Calculated properties

formula	space group	system	functional	remark	result	experimental value
Ba2CoWO6	Fm-3m	In substituting for Co, 1 in 4	GGA-PBEsol	doubtful	density of states within about 0.4 eV of the Fermi level 0.203 states/eV per atom; spin polarisation near the Fermi level -98.74 %	-
pyrite-type PtBi2	-	-	GGA-PBE	-	density of states within about 0.4 eV of the Fermi level 0.408 states/eV per atom	-
AlInO3(10-10) surface	P6_3/mmc	film thickness 5.6 Å	GGA-PBE	doubtful: it includes the strain energy of another functional's geometry	surface energy 0.76 J/m²	-
MnP-type PtGe(100) surface	Pnma	film thickness 5.7 Å	GGA-PBE	doubtful: it includes the strain energy of another functional's geometry	surface energy 1.19 J/m²	-
W3MoSe8	Pmm2	neutral W vacancy (site 2 of 3), calculated in a cell of 24 atoms	GGA-PBE	doubtful: the moment doesn't fit the electron count, so bands are partly filled on this k-mesh	net spin moment of the cell 0.750 μB; largest spin moment on one atom 0.099 μB	-
YAl2InN4	Pmmm	-	GGA-PBEsol	-	mean distance from Al to its 6 nearest neighbours 2.244 Å	-
In2GaAlSb4	Pmm2	-	r²SCAN	-	volume 32.1 Å³ per atom	-
SrCa3Mg8	P3m1	-	PBE+D3(BJ)	doubtful	density of states within about 0.4 eV of the Fermi level 0.735 states/eV per atom	-
rock-salt TiC	Fm-3m	(001) surface, 8.6 Å film	GGA-PBE	-	surface energy 1.66 J/m²	TiC (Fm-3m): mean surface energy = 1.19 J/m² (face)
BiSb3Te6	Cm	-	PBE+D3(BJ)	-	lattice constant a 15.37 Å; lattice constant b 4.263 Å; lattice constant c 9.570 Å; density 7.117 g/cm³; mean distance to the nearest neighbour 2.924 Å; β of the conventional cell 94.16 °	-
SiGe7	P-43m	-	GGA-PBEsol	-	volume 22.4 Å³ per atom	-
SiGe(100) surface	C2/m	12.8 Å film with H-terminated surfaces	LDA	doubtful: it includes the strain energy of another functional's geometry	surface energy relative to the bulk and H2 molecules 0.178 J/m²	-
InGaAl2Sb4	P222	Cd on the Al site (6-fold site), 1 out of 8	GGA-PBE	doubtful: it includes the strain energy of another functional's geometry	substitution energy -0.09 eV	-
Hg7Se2Te5	Cm	-	SCAN	doubtful: it includes the strain energy of another functional's geometry	formation energy -0.16 eV per atom	-
CdZn3S2Se2	P3m1	neutral Se vacancy (next to 3 Cd and 1 Zn), calculated in a cell of 32 atoms	GGA-PBEsol	-	mean outward shift of the defect site's first shell of neighbours -0.266 Å; largest shift of a host atom 0.554 Å	-
Nb2Mn	P-3m1	(0001) surface, 5.7 Å film	SevenNet-0 (machine-learned potential)	-	surface energy 2.33 J/m²	-
K2Ga3	I4/mmm	-	LDA	-	volume 25.3 Å³ per atom	-
CoCuAl2(110) surface	P4/mmm	film thickness 6.1 Å	r²SCAN	doubtful	largest spin moment on one atom 1.185 μB	-
TaNb3Mo2	P-3m1	-	GGA-PBEsol	-	density of states within about 0.2 eV of the Fermi level 0.849 states/eV per atom	-
PdPt5Ga2	I4/mmm	-	GGA-PBE	-	volume 15.3 Å³ per atom	-
hcp Au	P6_3/mmc	substitutional In, 1 out of 36	GGA-PBE	-	lattice constant a 2.909 Å; lattice constant c 4.929 Å; mean distance from the doped site to its 12 nearest neighbours 2.957 Å; change in volume per atom 0.516 %	-
GeSi5N8	Pm	C on the N site (site 7 of 8), 1 out of 16	vdW-DF	doubtful: it includes the strain energy of another functional's geometry	substitution energy 3.21 eV	-
TiWSi4(110) surface	F222	film thickness 8.2 Å	GGA-PBE	-	density of states within about 0.2 eV of the Fermi level 0.523 states/eV per atom	-
In4Ga2As5Sb	P3m1	-	PET-OMat-S (machine-learned potential)	-	shear modulus (Hill average) 26.50 GPa; Young's modulus (Hill average) 67.26 GPa; elastic constant C11 88.21 GPa; elastic constant C12 31.10 GPa; elastic constant C13 25.20 GPa; elastic constant C33 97.48 GPa	-